formula; space group; case; functional; formation energy [eV]
Hf3Zr2S5Se5; P3m1; neutral sulfur antisite on the selenium site (site 1 of 5), 45-atom supercell, referenced to the pure elements; PET-OMAD-S+D3(BJ) (machine-learned potential); -0.60